Relaxed structures from a DFT study of SiCl3 adsorbed on Si-terminated Mo3Si(110) precovered with 11.8 O per nm²

They can include metastable forms and reference structures, such as a clean host or a free molecule. Learned potentials proposed many of the starting structures, and made any amorphous part.

A slab (Cl3Mo48O16Si25), relaxed in rev-vdW-DF2 with the first 32 atoms held:
92
Lattice="11.9807 0 0 -3.9936 11.2955 0 0 0 22.5" pbc="T T F"
Si 5.99 0 6
Si 9.984 1.412 6
Si 1.997 2.824 6
Si 5.99 4.236 6
Si -1.997 5.648 6
Si 1.997 7.06 6
Si 5.99 8.472 6
Si -1.997 9.884 6
Mo 0.499 0.706 6.865
Mo 3.494 0.706 6.865
Mo -0.499 3.53 6.865
Mo 8.486 3.53 6.865
Mo 4.493 6.354 6.865
Mo 7.488 6.354 6.865
Mo 0.499 9.178 6.865
Mo 3.494 9.178 6.865
Mo 7.987 0.706 7.729
Mo 5.99 2.118 7.729
Mo 3.994 3.53 7.729
Mo 1.997 4.942 7.729
Mo 0 6.354 7.729
Mo -1.997 7.766 7.729
Mo 7.987 9.178 7.729
Mo 5.99 10.589 7.729
Mo 1.498 2.118 8.594
Mo 10.483 2.118 8.594
Mo 6.489 4.942 8.594
Mo 9.485 4.942 8.594
Mo 2.496 7.766 8.594
Mo 5.491 7.766 8.594
Mo -1.498 10.589 8.594
Mo 1.498 10.589 8.594
Si 7.987 2.778 9.44
Si 0.011 0.02 9.48
Si 3.976 1.41 9.479
Si 0 4.224 9.476
Si 4.013 5.65 9.474
Si 7.95 7.082 9.459
Si -0.044 8.459 9.458
Si 4.039 9.877 9.455
Mo 6.523 0.73 10.32
Mo 9.467 0.676 10.295
Mo 5.472 3.467 10.348
Mo 1.439 6.316 10.348
Mo -1.508 6.416 10.342
Mo -2.549 9.154 10.283
Mo 6.531 9.232 10.34
Mo 2.535 3.597 10.424
Mo 7.965 4.88 11.001
Mo 2.004 9.135 11.003
Mo 2.01 0.702 11.219
Mo 0.044 2.115 11.208
Mo 9.94 3.524 11.17
Mo 3.988 7.733 11.223
Mo 0.046 10.54 11.185
Mo 6.017 6.273 11.294
Mo 0.303 4.942 12.048
Mo 4.466 10.614 12.044
Mo 4.561 1.9 12.06
Mo 8.513 7.7 12.094
Mo 7.473 1.91 12.167
Mo 3.543 5.041 12.189
Mo -0.602 7.683 12.181
Mo 7.491 10.623 12.174
Si 5.863 8.561 12.739
Si -1.934 9.809 12.716
Si 10.037 1.452 12.778
Si 2.174 3.049 13.03
O 4.705 0.033 13.092
O 2.723 1.51 13.126
O 0.538 3.048 13.101
O -1.508 4.398 13.061
O 5.392 5.269 13.1
Si 6.71 4.274 13.214
Si 9.142 5.36 13.244
O 3.358 6.927 13.17
O 6.791 7.309 13.222
Si 1.927 7.761 13.213
Si 2.063 10.398 13.243
O 6.101 2.753 13.527
O 0.68 6.695 13.521
O 8.61 9.433 13.496
O 7.278 0.184 13.569
O -2.214 6.866 13.582
O 5.938 9.966 13.604
O 2.93 4.176 13.925
O 7.938 4.765 14.254
O 1.958 9.079 14.269
Si 10.488 1.546 15.147
Cl 0.366 0.693 15.44
Cl 10.555 3.414 15.989
Cl 9.106 0.469 16.198

A slab (Cl3Mo48O16Si25), relaxed in rev-vdW-DF2 with the first 32 atoms held:
92
Lattice="11.9807 0 0 -3.9936 11.2955 0 0 0 22.5" pbc="T T F"
Si 5.99 0 6
Si 9.984 1.412 6
Si 1.997 2.824 6
Si 5.99 4.236 6
Si -1.997 5.648 6
Si 1.997 7.06 6
Si 5.99 8.472 6
Si -1.997 9.884 6
Mo 0.499 0.706 6.865
Mo 3.494 0.706 6.865
Mo -0.499 3.53 6.865
Mo 8.486 3.53 6.865
Mo 4.493 6.354 6.865
Mo 7.488 6.354 6.865
Mo 0.499 9.178 6.865
Mo 3.494 9.178 6.865
Mo 7.987 0.706 7.729
Mo 5.99 2.118 7.729
Mo 3.994 3.53 7.729
Mo 1.997 4.942 7.729
Mo 0 6.354 7.729
Mo -1.997 7.766 7.729
Mo 7.987 9.178 7.729
Mo 5.99 10.589 7.729
Mo 1.498 2.118 8.594
Mo 10.483 2.118 8.594
Mo 6.489 4.942 8.594
Mo 9.485 4.942 8.594
Mo 2.496 7.766 8.594
Mo 5.491 7.766 8.594
Mo -1.498 10.589 8.594
Mo 1.498 10.589 8.594
Si 0.022 0.012 9.492
Si 3.959 1.435 9.465
Si 7.949 2.815 9.471
Si 0.052 4.238 9.453
Si 4.005 5.644 9.46
Si 7.964 7.061 9.488
Si 0.014 8.446 9.456
Si 3.982 9.901 9.491
Mo 9.41 0.682 10.343
Mo 6.467 0.766 10.33
Mo 5.462 3.512 10.343
Mo 2.529 3.577 10.34
Mo 1.48 6.342 10.294
Mo -1.458 6.399 10.319
Mo -2.531 9.121 10.355
Mo 6.499 9.242 10.359
Mo 10.022 3.508 11.002
Mo 0.006 10.524 11.025
Mo 4.017 7.729 11.123
Mo -0.004 2.078 11.228
Mo 8.087 4.93 11.154
Mo 6.002 6.295 11.237
Mo 2.036 9.213 11.222
Mo 2.026 0.582 11.328
Mo 0.485 4.984 12.041
Mo 4.509 2.022 12.089
Mo 8.511 7.613 12.09
Mo 7.443 10.662 12.133
Mo 7.439 2.061 12.178
Mo 3.428 4.996 12.167
Mo -0.499 7.582 12.156
Mo 4.476 10.711 12.175
Si 1.863 2.887 12.732
Si 5.959 4.279 12.817
Si 2.106 7.159 12.803
Si 5.768 8.481 12.779
O 8.727 5.727 13.059
O -2.663 10.871 13.118
O 11.355 1.265 13.154
O 2.782 1.625 13.217
Si 9.964 2.166 13.232
Si 10.068 4.786 13.249
O 6.736 7.223 13.203
Si -1.295 9.934 13.215
O 2.604 10.038 13.165
Si 1.221 10.952 13.264
O 4.521 3.78 13.484
O -1.882 8.402 13.525
O 8.711 1.103 13.552
O 5.748 1.204 13.555
O 7.199 3.573 13.574
O 1.901 4.293 13.597
O -0.684 5.87 13.556
O 5.978 9.905 13.602
O -0.041 10.401 14.24
O 10.056 3.473 14.285
Si 2.434 7.175 15.188
Cl 4.403 6.557 15.425
Cl 2.312 9.009 16.1
Cl 1.21 5.914 16.225

A slab (Mo48O16Si24), relaxed in rev-vdW-DF2 with the first 32 atoms held:
88
Lattice="11.9807 0 0 -3.9936 11.2955 0 0 0 22.5" pbc="T T F"
Si 5.99 0 6
Si 9.984 1.412 6
Si 1.997 2.824 6
Si 5.99 4.236 6
Si -1.997 5.648 6
Si 1.997 7.06 6
Si 5.99 8.472 6
Si -1.997 9.884 6
Mo 0.499 0.706 6.865
Mo 3.494 0.706 6.865
Mo -0.499 3.53 6.865
Mo 8.486 3.53 6.865
Mo 4.493 6.354 6.865
Mo 7.488 6.354 6.865
Mo 0.499 9.178 6.865
Mo 3.494 9.178 6.865
Mo 7.987 0.706 7.729
Mo 5.99 2.118 7.729
Mo 3.994 3.53 7.729
Mo 1.997 4.942 7.729
Mo 0 6.354 7.729
Mo -1.997 7.766 7.729
Mo 7.987 9.178 7.729
Mo 5.99 10.589 7.729
Mo 1.498 2.118 8.594
Mo 10.483 2.118 8.594
Mo 6.489 4.942 8.594
Mo 9.485 4.942 8.594
Mo 2.496 7.766 8.594
Mo 5.491 7.766 8.594
Mo -1.498 10.589 8.594
Mo 1.498 10.589 8.594
Si 7.989 2.774 9.439
Si 4.028 9.863 9.431
Si 0.003 0.02 9.48
Si 3.981 1.406 9.478
Si -0.002 4.226 9.472
Si 4.012 5.649 9.475
Si 7.944 7.084 9.464
Si -0.045 8.459 9.461
Mo 6.532 0.73 10.334
Mo 9.455 0.657 10.271
Mo 1.435 6.312 10.35
Mo -1.514 6.419 10.345
Mo -2.56 9.158 10.286
Mo 5.479 3.462 10.354
Mo 2.539 3.595 10.423
Mo 6.523 9.239 10.351
Mo 7.967 4.879 11.005
Mo 2.006 9.137 11.006
Mo 2.01 0.705 11.217
Mo 0.038 2.105 11.201
Mo 9.938 3.516 11.168
Mo 3.988 7.731 11.222
Mo 0.045 10.538 11.191
Mo 6.016 6.272 11.302
Mo 4.435 10.578 12.038
Mo 4.565 1.897 12.061
Mo 0.295 4.928 12.051
Mo 8.507 7.713 12.104
Mo 7.489 1.9 12.201
Mo 3.55 5.035 12.186
Mo -0.614 7.682 12.185
Mo 7.476 10.642 12.206
Si 10 1.399 12.686
Si 5.867 8.56 12.744
Si -1.943 9.815 12.711
Si 2.175 3.043 13.02
O 4.708 0.029 13.097
O 2.721 1.503 13.133
O 0.541 3.044 13.099
O -1.506 4.388 13.086
O 5.395 5.268 13.106
Si 6.711 4.269 13.223
Si 9.147 5.352 13.246
O 3.355 6.92 13.164
O 6.794 7.307 13.232
Si 1.92 7.748 13.206
Si 2.06 10.389 13.261
O 6.1 2.751 13.542
O 0.673 6.682 13.516
O 8.619 9.488 13.538
O 7.287 0.159 13.593
O -2.221 6.865 13.581
O 5.91 9.957 13.618
O 2.929 4.173 13.916
O 7.942 4.765 14.259
O 1.942 9.06 14.27
